When Ge2 Mg1 Pb2 S5 in R3m is calculated with DFT-r2SCAN, the directional harmonic mean hole mass ⟨1/m_h*⟩⁻¹ is 0.182 m₀.
We ran DFT-PBEsol on GeSi3C4 in P-4m2 (+3% uniaxial strain along [001]) and found that its strain energy is 9.191 meV atom⁻¹ and its longitudinal stress in uniaxial tension (+) or compression (−) is 9.392 GPa.
When FeIr5 intermetallic in Cmmm is calculated with v2-sregTM, the total magnetic moment per atom is 0.00 μB/atom.
When CaCdAsH in P63mc is calculated with DFT-PBEsol, the Debye temperature from elastic constants is 321.5 K.
We ran HSE12s on MnCo2Al intermetallic in Fm-3m ((001)-plane biaxial strain: +1.6%) (remark: doubtful) and found that its strain energy is 3.482 meV atom⁻¹ and its ⟨σ_∥⟩ (tension positive) is 2.364 GPa.
We ran r2SCAN-L on Hf2CuNi3Al2 intermetallic in P-4m2 and found that its density of states within about 0.2 eV of the Fermi energy is 0.611 states/eV per atom.
We ran DFT-r2SCAN on Hg1 Mg3 Se2 Te2 in P3m1 and found that its E_form is -0.99 eV/atom.
We ran r2SCAN+SOC on FeCo2Ga in Fm-3m and found that its density of states within about 0.2 eV of the Fermi energy is 0.402 states/eV per atom, its largest single-site spin moment (m_max) is 2.926 μB and its highest atom-resolved orbital moment m_L in absolute value is 0.041 μB.
When vanadium hafnium molybdenum carbide (VHfMoC3) in P-3m1 is calculated with DFT-r2SCAN, the density of states within about 0.4 eV of the Fermi energy is 0.417 states/eV per atom.
When SrRhGa3 in I4mm is calculated with DFT-PBEsol, the lowest Γ-point phonon frequency excluding acoustic modes (imaginary reported as negative) is 82.38 1/cm, the basal-plane resistivity due to electron-phonon scattering at room temperature is 22.98 micro-ohm cm, the e-ph resistivity at room temperature (I ∥ c) is 37.28 micro-ohm cm, the electron-phonon interaction constant lambda is 0.669 and the electron mean free path at room temperature is 4.896 nm.
When barium lead magnesium oxide (BaPb2MgO) in P4/mmm is calculated with DFT (LDA), the cell volume per atom is 25.6 Å^3/atom.
When barium strontium calcium oxide (Ba2SrCaO8) in Immm is calculated with DFT-PBEsol, the cell volume per atom is 14.6 Å^3/atom.
When Sc2HfZnN in P4/mmm is calculated with DFT-PBEsol, the calculated band gap is 0.00 eV.
We ran DFT-r2SCAN on BaSr2CaSe3S in Pm (remark: doubtful) and found that its electron band mass is 0.41 m₀.
When C1 Si1 W2 in Pmm2 is calculated with DFT-PBEsol, the E_form is 0.06 eV/atom.
We ran DFT-HSE06 on As5 B1 Ga4 in I-4m2 (+2% uniaxial strain parallel to [100]) and found that its cell volume per atom is 21.1 Å^3/atom.
We ran DFT-HSE06 on MgLaMn2Al intermetallic in F222 and found that its calculated band gap is 0.00 eV.
When AgRhCuSi in F-43m is calculated with DFT-HSE06, the calculated band gap is 0.00 eV.
When Ti4AuC2Sb in P-6m2 is calculated with DFT-HSE06 (remark: doubtful: it includes the strain energy of another functional's geometry), the E_form is -0.76 eV/atom.
We ran DFT-r2SCAN on lithium vanadium selenide (Li3VSe4) in P-43m and found that its cell volume per atom is 29.1 Å^3/atom.
When gallium aluminum antimonide (Ga3AlSb4) in P-43m is calculated with PET-OMAD-S (machine-learned potential), the average lattice thermal conductivity at room temperature is 29.30 W/(m·K) and the directionally averaged lattice thermal conductivity at room temperature without isotope scattering is 29.98 W/(m·K).
We ran MACE-MPA-0 (machine-learned potential) on V2W intermetallic in I4/mmm and found that its incompressibility is 234 GPa.
We ran DFT (LDA) on Al5 As2 P3 in I-4m2 (remark: doubtful) and found that its electron band mass is 0.36 m₀.
We ran PET-OMat-S (machine-learned potential) on TaW5Mo2 intermetallic in I4/mmm and found that its E_form is -0.05 eV/atom.